Computed values

crystal & symmetry & system & method & remark & surface energy γ [J/m2] \\
\hline
UGeTe & #139 & (100)-oriented surface, 4.1 Å slab & HISS & doubtful: it includes the strain energy of another functional's geometry & 0.77 \\
Au$_3$In$_5$Sn & #44 & (100)-oriented surface, 9.2 Å slab & MACE-MPA-0 (machine-learned potential) & - & 0.50 \\
TiSiC$_2$ & #156 & (11-20)-oriented surface, 6.5 Å slab & r2SCAN & - & 2.05 \\
La$_3$Pd$_2$CuIn$_3$ & #189 & (10-10)-oriented surface, 19.7 Å slab & PBEsol & - & 1.22 \\
Pd$_4$Au$_5$ & #139 & (110)-oriented surface, 12.0 Å slab & EAM (force field) & - & 1.24 \\
CaPd$_2$Au$_4$ & #139 & (101)-oriented surface, 12.7 Å slab & LDA & doubtful: it includes the strain energy of another functional's geometry & 1.46 \\
Sr3Ca4Zn & P4/mmm & (110) surface, 13.7 Å film & HSE06 & doubtful: it includes the strain energy of another functional's geometry & 0.38 \\
Fe$_2$PtNi & #139 & (100)-oriented surface, 5.5 Å slab & HSE06 & doubtful: it includes the strain energy of another functional's geometry & 2.03 \\